conversion of adsorbed C5H4Et and one O adatom into the adsorbates cyclo[C(CH₂CH₂)CHCHCHCH] and OH on Ru(101̄1) / rev-vdW-DF2 / d(C–H) at the transition state for the bond being cleaved: 1.50 angstrom / forming H-O bond distance at the TS: 1.34 angstrom / absolute value of the transition-state imaginary frequency, frozen slab: 1529 1/cm / net Bader charge on the adsorbate in the activated complex: -1.31 e / zero-point energy contribution to the forward activation barrier: -0.16 eV
neutral V atom interacting with a neutral Zn atom in vacuum, lowest-energy electronic solution found, classical scattering integral over the repulsive part of the pair potential, Zn impact on V at rest, energy as E_lab / scalar-relativistic r2SCAN (remark: not checked against measurements) / nuclear stopping cross section at 228 eV: 387 eV Å² / nuclear stopping cross section at 685 eV: 691 eV Å² / nuclear stopping cross section at 2283 eV: 1200 eV Å² / nuclear stopping cross section at 6850 eV: 1870 eV Å²